Calculated properties

ReSb₄ (space group P1̄, triclinic) | PET-OMAD-S (machine-learned potential) (remark: without LO-TO splitting) | ω_max(Γ) 220 cm-1
Li4SSe (space group R-3m) | PBE+D4 (remark: without LO-TO splitting) | ω_max(Γ) 424 cm-1